Computed values

Pt5TlAs in P4/mmm
functional: r²SCAN
E_f: -0.18 eV atom⁻¹

(0 1 2)-oriented MgNiIn surface in Fddd, no spin
functional: r²SCAN
WF: 3.89 eV

Ag2HgGeTe3S in P1
functional: r2SCAN+rVV10
atomic volume: 28.7 Å3/atom

ZrMnGe in Pnma
functional: r²SCAN
bulk elastic modulus: 121 GPa

LiTi3O6 in Cm
functional: r²SCAN
remark: the magnetic order is undecided
net magnetic moment μ: 0.10 Bohr magnetons per atom

Ba2AsS3I in Pnma
functional: r2SCAN+rVV10
shear modulus: 18 GPa
tensile modulus: 46 GPa

K2Pt(CN)4 in Pccn
functional: r2SCAN+rVV10
density: 3.04 g/cm^3
E_hull (compound itself excluded from the hull): 42 meV atom⁻¹
crystal binding energy relative to isolated atoms: 5.53 eV atom⁻¹

CF-type CaAl2O4
functional: G0W0@r2SCAN
theoretical G₀W₀ gap: 8.39 eV

(1 0 0)-oriented Ag2InGaTe4 surface in I-4
functional: r²SCAN
remark: perhaps lowered by a distortion
E_surf: 0.50 J/m2

monoclinic AgSbS2 in C2/c
functional: r²SCAN
E_f: -0.26 eV atom⁻¹
expt.: AgSbS2 (phase not stated): formation enthalpy = -103 kJ/mol (298 K, EMF)

BaGa2GeSe6 in P1
functional: r2SCAN+rVV10
atomic volume: 26.5 Å3/atom

Ag8Mg3Ga4NbF28 in P1
functional: r²SCAN
E_f: -2.50 eV atom⁻¹

Cd5Te4S in R3m
functional: r2SCAN+rVV10
net magnetic moment μ: 0.00 Bohr magnetons per atom

(1 1 0)-oriented AsTe surface in Fm-3m
functional: r2SCAN+rVV10
E_surf: 0.50 J/m2

BaAu2GeSe4 in C2221
functional: r2SCAN+rVV10
atomic volume: 27.0 Å3/atom

C40 NbSi2 in P6222
functional: a learned potential, quasi-harmonic to first order, on a structure that the potential relaxed and DFT didn't
coefficient of linear thermal expansion parallel to c at 300 K (machine learning force field): 6.9 ppm/K
expt.: linear thermal expansion coefficient = 8.4 10⁻⁶/K (hexagonal)

NaInGe2O6 in C2/c
functional: r²SCAN
remark: no self-trapped carrier was found
electron self-trapping energy: 0.00 eV

Ca3MgSi2O8 in P21/c, (11-1) surface
functional: r²SCAN
E_surf: 1.25 J/m2

Ti3Ni4Zn in R-3m
functional: RPBE
COOH adsorption energy (RPBE): -0.79 eV
HCOO adsorption energy (RPBE): -1.65 eV
E_ads(COOH) − E_ads(HCOO) (RPBE): 0.864 eV

InGa2N3 in Cmc21
functional: G0W0@r2SCAN (with r2SCAN's spin-orbit coupling added)
theoretical direct bandgap Eg,dir (G0W0 with SOC): 2.28 eV
theoretical energy of the minimum direct gap above Eg in G₀W₀ with SO coupling: 0.00 eV

LiGeSbSe3 in P3m1
functional: r2SCAN+rVV10
atomic volume: 22.8 Å3/atom

Na8Cu5O10 in Cm
functional: r²SCAN
density: 3.67 g/cm^3
E_hull (compound itself excluded from the hull): -1 meV atom⁻¹
crystal binding energy relative to isolated atoms: 3.68 eV atom⁻¹

Hf2Zr8ZnSb5 in I422, (001) surface
functional: RPBE
Ead of H using RPBE: -0.97 eV

K2SrTa2O7 in I4/mmm
functional: r2SCAN+rVV10
density: 6.23 g/cm^3
E_hull (compound itself excluded from the hull): -43 meV atom⁻¹
crystal binding energy relative to isolated atoms: 6.40 eV atom⁻¹